{"compound": "Pb4CGe3", "space_group": "P-4m2", "method": "DFT-PBEsol", "V/N [Å³/atom]": 28.0}
{"compound": "Hf2VIrO8", "space_group": "Cmm2", "method": "PET-OMAD-S (machine-learned potential)", "V/N [Å³/atom]": 11.2}
{"compound": "CoSnCl5F", "space_group": "P1", "system": "at 1 gigapascals", "method": "PET-OMat-S (machine-learned potential)", "V/N [Å³/atom]": 21.8}
{"compound": "Li2In2S3Se", "space_group": "C2", "method": "DFT-PBEsol", "V/N [Å³/atom]": 23.2}